GGA-PBEsol run on orthorhombic Ti3SiB (Cmcm), at 6 GPa finished: volume per atom = 13.3 Å³ per atom
GGA-PBEsol run on tetragonal Pt5AlGe (P4/mmm) finished: bulk modulus = 227 GPa